DFT results

We ran HSE06 (partly with r2SCAN force constants) + T-matrix and Boltzmann transport on Be on Si's site in 3C-SiC (F-43m) (charge -2, no free-carrier scattering, 1e20 defects/cm³) (remark: the same calculation in r2SCAN missed its lab check on dopants that give free carriers; the defect's scattering is probably a little low; the change in the bonds probably reaches beyond the atoms calculated) and found that its average phonon-defect relaxation rate 1/τ at 2 THz, force-constant change only is 0.024 ns⁻¹, its average phonon-defect relaxation rate 1/τ at 3 THz, force-constant change only is 0.14 ns⁻¹, its average phonon-defect relaxation rate 1/τ at 4 THz, force-constant change only is 0.53 ns⁻¹, its average phonon-defect relaxation rate 1/τ at 6 THz, force-constant change only is 5.1 ns⁻¹, its average phonon-defect relaxation rate 1/τ at 8 THz, force-constant change only is 50 ns⁻¹ and its average phonon-defect relaxation rate 1/τ at 12 THz, force-constant change only is 84 ns⁻¹.
When tantalum in an interstitial position (Ta_i) in cubic BAs (net charge +1 per defect, number density 1 x 10^20/cm^3, scattering by free charge carriers excluded) is calculated with HSE06 (partly with r2SCAN force constants) + T-matrix and Boltzmann transport (remark: the same calculation in r2SCAN missed its lab check on dopants that give free carriers; from a small supercell, whose images affect the defect strongly), the average phonon-defect relaxation rate 1/τ at 1.5 THz, force-constant change only is 7.2 ns⁻¹, the average phonon-defect relaxation rate 1/τ at 2 THz, force-constant change only is 39 ns⁻¹, the average phonon-defect relaxation rate 1/τ at 3 THz, force-constant change only is 150 ns⁻¹, the average phonon-defect relaxation rate 1/τ at 4 THz, force-constant change only is 180 ns⁻¹, the average phonon-defect relaxation rate 1/τ at 6 THz, force-constant change only is 140 ns⁻¹ and the average phonon-defect relaxation rate 1/τ at 8 THz, force-constant change only is 120 ns⁻¹.
We ran HSE06 (partly with r2SCAN force constants) + T-matrix and Boltzmann transport on a tungsten dopant on a gallium site (W_Ga) in β-Ga2O3 (octahedrally coordinated Ga site, q = +3, defect density 1e20 cm⁻³, without phonon-carrier scattering) (remark: the same calculation in r2SCAN missed its lab check on dopants that give free carriers; the defect's scattering is probably a little low; the change in the bonds probably reaches beyond the atoms calculated; the longest shear waves are probably too slow) and found that its average phonon-defect relaxation rate 1/τ at 1 THz, force-constant change only is 53 ns⁻¹.
We ran HSE06 (partly with r2SCAN force constants) + T-matrix and Boltzmann transport on tantalum in an interstitial position (Ta_i) in 2H-AlN (net charge +5 per defect, number density 1 x 10^20/cm^3, scattering by free charge carriers excluded) (remark: the same calculation in r2SCAN missed its lab check on dopants that give free carriers; the defect's scattering is probably a little low) and found that its average phonon-defect relaxation rate 1/τ at 2 THz, force-constant change only is 0.90 ns⁻¹, its average phonon-defect relaxation rate 1/τ at 3 THz, force-constant change only is 7.7 ns⁻¹, its average phonon-defect relaxation rate 1/τ at 4 THz, force-constant change only is 85 ns⁻¹, its average phonon-defect relaxation rate 1/τ at 6 THz, force-constant change only is 160 ns⁻¹, its average phonon-defect relaxation rate 1/τ at 8 THz, force-constant change only is 280 ns⁻¹ and its average phonon-defect relaxation rate 1/τ at 12 THz, force-constant change only is 410 ns⁻¹.
When carbon in an interstitial position (C_i) in c-BP (q = +1, 1 unpaired spin, defect density 1e20 cm⁻³, without phonon-carrier scattering) is calculated with HSE06 (partly with r2SCAN force constants) + T-matrix and Boltzmann transport (remark: the same calculation in r2SCAN missed its lab check on dopants that give free carriers; leaves out scattering by the defect's spin or reorientation; from a small supercell, whose images affect the defect strongly), the average phonon-defect relaxation rate 1/τ at 1.5 THz, force-constant change only is 0.15 ns⁻¹, the average phonon-defect relaxation rate 1/τ at 2 THz, force-constant change only is 0.50 ns⁻¹, the average phonon-defect relaxation rate 1/τ at 3 THz, force-constant change only is 3.3 ns⁻¹, the average phonon-defect relaxation rate 1/τ at 4 THz, force-constant change only is 16 ns⁻¹, the average phonon-defect relaxation rate 1/τ at 6 THz, force-constant change only is 130 ns⁻¹ and the average phonon-defect relaxation rate 1/τ at 8 THz, force-constant change only is 90 ns⁻¹.
We ran HSE06 (partly with r2SCAN force constants) + T-matrix and Boltzmann transport on interstitial P in MgO (Fm-3m) (charge +3, no free-carrier scattering, 1e20 defects/cm³) (remark: the same calculation in r2SCAN missed its lab check on dopants that give free carriers; the defect's scattering is probably a little low) and found that its average phonon-defect relaxation rate 1/τ at 2 THz, force-constant change only is 20 ns⁻¹, its average phonon-defect relaxation rate 1/τ at 3 THz, force-constant change only is 110 ns⁻¹, its average phonon-defect relaxation rate 1/τ at 4 THz, force-constant change only is 240 ns⁻¹, its average phonon-defect relaxation rate 1/τ at 6 THz, force-constant change only is 400 ns⁻¹, its average phonon-defect relaxation rate 1/τ at 8 THz, force-constant change only is 330 ns⁻¹ and its average phonon-defect relaxation rate 1/τ at 12 THz, force-constant change only is 340 ns⁻¹.
When lithium in an interstitial position (Li_i) in α-Al2O3 (net charge +1 per defect, number density 1 x 10^20/cm^3, scattering by free charge carriers excluded) is calculated with PBEsol (partly with r2SCAN force constants) + T-matrix and Boltzmann transport (remark: the same calculation in r2SCAN missed its lab check on dopants that give free carriers; the defect's scattering is probably a little low), the average phonon-defect relaxation rate 1/τ at 2 THz, force-constant change only is 0.11 ns⁻¹, the average phonon-defect relaxation rate 1/τ at 3 THz, force-constant change only is 0.56 ns⁻¹, the average phonon-defect relaxation rate 1/τ at 4 THz, force-constant change only is 1.9 ns⁻¹, the average phonon-defect relaxation rate 1/τ at 6 THz, force-constant change only is 18 ns⁻¹, the average phonon-defect relaxation rate 1/τ at 8 THz, force-constant change only is 65 ns⁻¹ and the average phonon-defect relaxation rate 1/τ at 12 THz, force-constant change only is 110 ns⁻¹.
We ran r2SCAN + T-matrix and Boltzmann transport on a beryllium dopant on an indium site (Be_In) in zinc-blende InP (F-43m, #216) (net charge -1 per defect, number density 1 x 10^20/cm^3, scattering by free charge carriers excluded) (remark: this method missed its lab check on dopants that give free carriers; the defect's scattering is probably a little low) and found that its average phonon-defect relaxation rate 1/τ at 0.5 THz, force-constant change only is 0.011 ns⁻¹, its average phonon-defect relaxation rate 1/τ at 1 THz, force-constant change only is 0.33 ns⁻¹, its average phonon-defect relaxation rate 1/τ at 1.5 THz, force-constant change only is 3.6 ns⁻¹, its average phonon-defect relaxation rate 1/τ at 2 THz, force-constant change only is 29 ns⁻¹ and its average phonon-defect relaxation rate 1/τ at 3 THz, force-constant change only is 28 ns⁻¹.
We ran HSE06 (partly with r2SCAN force constants) + T-matrix and Boltzmann transport on a lithium dopant on a zinc site (Li_Zn) in ZnInGaO4 (R3m, #160) (ordered approximant, net defect charge -1 e, 1×10²⁶ defects/m³, e-ph scattering omitted) (remark: the same calculation in r2SCAN missed its lab check on dopants that give free carriers; the defect's scattering is probably a little low; the real, disordered material conducts heat much less well) and found that its average phonon-defect relaxation rate 1/τ at 0.5 THz, force-constant change only is 0.0018 ns⁻¹, its average phonon-defect relaxation rate 1/τ at 1 THz, force-constant change only is 0.036 ns⁻¹, its average phonon-defect relaxation rate 1/τ at 1.5 THz, force-constant change only is 0.23 ns⁻¹, its average phonon-defect relaxation rate 1/τ at 2 THz, force-constant change only is 1.1 ns⁻¹, its average phonon-defect relaxation rate 1/τ at 3 THz, force-constant change only is 24 ns⁻¹ and its average phonon-defect relaxation rate 1/τ at 4 THz, force-constant change only is 51 ns⁻¹.
When S on Ge's site in diamond-cubic Ge (Fd-3m) (charge +1, 1 unpaired electron, no free-carrier scattering, 1e20 defects/cm³) is calculated with PBEsol (partly with r2SCAN force constants) + T-matrix and Boltzmann transport (remark: the same calculation in r2SCAN missed its lab check on dopants that give free carriers; leaves out scattering by the defect's spin or reorientation; from a small supercell, whose images affect the defect strongly; the host's gap nearly or wholly closes in this functional; sensitive to a small gap between the defect's levels), the average phonon-defect relaxation rate 1/τ at 0.5 THz, force-constant change only is 0.11 ns⁻¹, the average phonon-defect relaxation rate 1/τ at 1 THz, force-constant change only is 2.1 ns⁻¹, the average phonon-defect relaxation rate 1/τ at 1.5 THz, force-constant change only is 20 ns⁻¹, the average phonon-defect relaxation rate 1/τ at 2 THz, force-constant change only is 46 ns⁻¹, the average phonon-defect relaxation rate 1/τ at 3 THz, force-constant change only is 24 ns⁻¹ and the average phonon-defect relaxation rate 1/τ at 4 THz, force-constant change only is 170 ns⁻¹.
When a substitutional titanium dopant (Ti_C) in diamond (C) (1 × 10²⁰ neutral defects per cubic centimeter) is calculated with HSE06 (partly with r2SCAN force constants) + T-matrix and Boltzmann transport (remark: the same calculation in r2SCAN missed its lab check; from a small supercell, whose images affect the defect strongly), the average phonon-defect relaxation rate 1/τ at 4 THz, force-constant change only is 0.32 ns⁻¹, the average phonon-defect relaxation rate 1/τ at 6 THz, force-constant change only is 1.7 ns⁻¹, the average phonon-defect relaxation rate 1/τ at 8 THz, force-constant change only is 5.8 ns⁻¹, the average phonon-defect relaxation rate 1/τ at 12 THz, force-constant change only is 55 ns⁻¹, the average phonon-defect relaxation rate 1/τ at 16 THz, force-constant change only is 200 ns⁻¹ and the average phonon-defect relaxation rate 1/τ at 24 THz, force-constant change only is 130 ns⁻¹.
When a gallium dopant on an aluminum site (Ga_Al) in cubic AlAs (1 × 10²⁰ neutral defects per cubic centimeter) is calculated with PBEsol (partly with r2SCAN force constants) + T-matrix and Boltzmann transport (remark: the same calculation in r2SCAN missed its lab check), the average phonon-defect relaxation rate 1/τ at 0.5 THz, force-constant change only is 0.00026 ns⁻¹, the average phonon-defect relaxation rate 1/τ at 1 THz, force-constant change only is 0.0056 ns⁻¹, the average phonon-defect relaxation rate 1/τ at 1.5 THz, force-constant change only is 0.041 ns⁻¹, the average phonon-defect relaxation rate 1/τ at 2 THz, force-constant change only is 0.25 ns⁻¹, the average phonon-defect relaxation rate 1/τ at 3 THz, force-constant change only is 1.8 ns⁻¹ and the average phonon-defect relaxation rate 1/τ at 4 THz, force-constant change only is 0.81 ns⁻¹.
When a tantalum dopant on a gallium site (Ta_Ga) in cubic GaAs (charge q = 0, 2S = 2, n_def = 1×10²⁰ cm⁻³) is calculated with PBEsol (partly with r2SCAN force constants) + T-matrix and Boltzmann transport (remark: the same calculation in r2SCAN missed its lab check; leaves out scattering by the defect's spin or reorientation; from a small supercell, whose images affect the defect strongly), the average phonon-defect relaxation rate 1/τ at 0.5 THz, force-constant change only is 0.042 ns⁻¹, the average phonon-defect relaxation rate 1/τ at 1 THz, force-constant change only is 0.94 ns⁻¹, the average phonon-defect relaxation rate 1/τ at 1.5 THz, force-constant change only is 11 ns⁻¹, the average phonon-defect relaxation rate 1/τ at 2 THz, force-constant change only is 48 ns⁻¹, the average phonon-defect relaxation rate 1/τ at 3 THz, force-constant change only is 33 ns⁻¹ and the average phonon-defect relaxation rate 1/τ at 4 THz, force-constant change only is 4.4 ns⁻¹.
We ran r2SCAN + T-matrix and Boltzmann transport on an iron dopant on a tin site (Fe_Sn) in cassiterite (SnO2) (charge state +1, 3 unpaired electrons, free-carrier scattering neglected, defect concentration 1 × 10²⁰ cm⁻³) (remark: this method missed its lab check on dopants that give free carriers; the defect's scattering is probably a little low; leaves out scattering by the defect's spin or reorientation; the change in the bonds probably reaches beyond the atoms calculated) and found that its average phonon-defect relaxation rate 1/τ at 1.5 THz, force-constant change only is 0.33 ns⁻¹, its average phonon-defect relaxation rate 1/τ at 2 THz, force-constant change only is 1.2 ns⁻¹, its average phonon-defect relaxation rate 1/τ at 3 THz, force-constant change only is 25 ns⁻¹, its average phonon-defect relaxation rate 1/τ at 4 THz, force-constant change only is 49 ns⁻¹, its average phonon-defect relaxation rate 1/τ at 6 THz, force-constant change only is 57 ns⁻¹ and its average phonon-defect relaxation rate 1/τ at 8 THz, force-constant change only is 96 ns⁻¹.
When a bismuth dopant on a zinc site (Bi_Zn) in wurtzite ZnO (P63mc, #186) (net charge +1 per defect, number density 1 x 10^20/cm^3, scattering by free charge carriers excluded) is calculated with r2SCAN + T-matrix and Boltzmann transport (remark: this method missed its lab check on dopants that give free carriers; the defect's scattering is probably a little low), the average phonon-defect relaxation rate 1/τ at 1.5 THz, force-constant change only is 39 ns⁻¹, the average phonon-defect relaxation rate 1/τ at 2 THz, force-constant change only is 150 ns⁻¹, the average phonon-defect relaxation rate 1/τ at 3 THz, force-constant change only is 52 ns⁻¹ and the average phonon-defect relaxation rate 1/τ at 4 THz, force-constant change only is 34 ns⁻¹.
When an antimony dopant on a boron site (Sb_B) in zinc-blende BN (q = +1, 1 unpaired spin, defect density 1e20 cm⁻³, without phonon-carrier scattering) is calculated with HSE06 (partly with r2SCAN force constants) + T-matrix and Boltzmann transport (remark: the same calculation in r2SCAN missed its lab check on dopants that give free carriers; the defect's scattering is probably a little low; leaves out scattering by the defect's spin or reorientation; from a small supercell, whose images affect the defect strongly), the average phonon-defect relaxation rate 1/τ at 3 THz, force-constant change only is 0.35 ns⁻¹, the average phonon-defect relaxation rate 1/τ at 4 THz, force-constant change only is 1.2 ns⁻¹, the average phonon-defect relaxation rate 1/τ at 6 THz, force-constant change only is 7.9 ns⁻¹, the average phonon-defect relaxation rate 1/τ at 8 THz, force-constant change only is 38 ns⁻¹, the average phonon-defect relaxation rate 1/τ at 12 THz, force-constant change only is 210 ns⁻¹ and the average phonon-defect relaxation rate 1/τ at 16 THz, force-constant change only is 150 ns⁻¹.
When a tin dopant on a silicon site (Sn_Si) in zinc-blende Ge0.5Si0.5 (F-43m, #216) (ordered approximant, 1×10²⁶ neutral defects/m³) is calculated with r2SCAN + T-matrix and Boltzmann transport (remark: this method missed its lab check; the real, disordered material conducts heat much less well), the average phonon-defect relaxation rate 1/τ at 0.5 THz, force-constant change only is 0.0011 ns⁻¹, the average phonon-defect relaxation rate 1/τ at 1 THz, force-constant change only is 0.018 ns⁻¹, the average phonon-defect relaxation rate 1/τ at 1.5 THz, force-constant change only is 0.12 ns⁻¹, the average phonon-defect relaxation rate 1/τ at 2 THz, force-constant change only is 0.75 ns⁻¹, the average phonon-defect relaxation rate 1/τ at 3 THz, force-constant change only is 28 ns⁻¹ and the average phonon-defect relaxation rate 1/τ at 4 THz, force-constant change only is 15 ns⁻¹.